Rb3TaS4 [Pnma, no. 62] by r²SCAN+rVV10 → electrons per atom (filled shells, Rb 4p) 6.0, band centre from the valence band top (filled shells, Rb 4p) -9.91 eV, electrons per atom (filled shells, Ta 5d) 3.7, electrons per atom (filled shells, S 3p) 4.9, band centre from the valence band top (filled shells, S 3p) -1.34 eV
Au12In5Si2 [C2/m, no. 12] by r2SCAN → electrons per atom (filled shells, Si 3p) 3.0, band centre from the Fermi level (filled shells, Si 3p) -4.73 eV
La2Ir3ZnAs4 [P-4m2, no. 115] by r2SCAN → electrons per atom (filled shells, Zn 3d) 9.9, band centre from the Fermi level (filled shells, Zn 3d) -8.02 eV, electrons per atom (filled shells, As 4s) 1.6, band centre from the Fermi level (filled shells, As 4s) -12.04 eV, electrons per atom (filled shells, As 4p) 3.5, band centre from the Fermi level (filled shells, As 4p) -4.51 eV
ordered BaAu2Sn1.5Ge0.5 [P-4m2, no. 115] by r2SCAN → electrons per atom (filled shells, Sn 5p) 3.2, band centre from the Fermi level (filled shells, Sn 5p) -2.78 eV, electrons per atom (filled shells, Ge 4s) 1.8, band centre from the Fermi level (filled shells, Ge 4s) -8.04 eV, electrons per atom (filled shells, Ge 4p) 3.0, band centre from the Fermi level (filled shells, Ge 4p) -2.85 eV
Ra2HfS4 [I4/mmm, no. 139] by r²SCAN+rVV10 → electrons per atom (filled shells, Hf 5d) 2.7, electrons per atom (filled shells, S 3p) 5.1, band centre from the valence band top (filled shells, S 3p) -1.67 eV
ZrIr4Zn2Sn [P4/mmm, no. 123] by r2SCAN → electrons per atom (filled shells, Sn 5s) 1.3, band centre from the Fermi level (filled shells, Sn 5s) -9.26 eV, electrons per atom (filled shells, Sn 5p) 2.9, band centre from the Fermi level (filled shells, Sn 5p) -5.06 eV
Gd4C2Br3 [Pnma] by r2SCAN → electrons per atom (filled shells, Br 4p) 5.3, band centre from the Fermi level (filled shells, Br 4p) -5.28 eV
Hg5At2 [C2/m, no. 12] by r²SCAN+rVV10 → electrons per atom (filled shells, Hg 5d) 10, band centre from the valence band top (filled shells, Hg 5d) -6.01 eV, electrons per atom (filled shells, At 6p) 5.5, band centre from the valence band top (filled shells, At 6p) -1.88 eV
C17H14N4S [P2_1, no. 4] by r²SCAN+rVV10 → electrons per atom (filled shells, S 3p) 4.4, band centre from the valence band top (filled shells, S 3p) -1.28 eV
AgSn2TeSe2 [Cmc21] by r²SCAN+rVV10 → electrons per atom (filled shells, Ag 4d) 9.9, band centre from the Fermi level (filled shells, Ag 4d) -3.75 eV, electrons per atom (filled shells, Sn 5s) 1.7, band centre from the Fermi level (filled shells, Sn 5s) -6.15 eV, electrons per atom (filled shells, Sn 5p) 2.0, electrons per atom (filled shells, Te 5s) 1.8
SrZrNbIr2 [I-4m2, no. 119] by r2SCAN → electrons per atom (filled shells, Zr 4d) 3.1, band centre from the Fermi level (filled shells, Zr 4d) -2.51 eV, electrons per atom (filled shells, Nb 4d) 4.3, band centre from the Fermi level (filled shells, Nb 4d) -2.30 eV, electrons per atom (filled shells, Ir 5d) 8.0, band centre from the Fermi level (filled shells, Ir 5d) -3.14 eV
Y6CuAu5 [Cmmm, no. 65] by r2SCAN → electrons per atom (filled shells, Y 4d) 2.1, band centre from the Fermi level (filled shells, Y 4d) -2.50 eV, electrons per atom (filled shells, Cu 3d) 9.7, band centre from the Fermi level (filled shells, Cu 3d) -2.94 eV, electrons per atom (filled shells, Au 5d) 9.6, band centre from the Fermi level (filled shells, Au 5d) -5.09 eV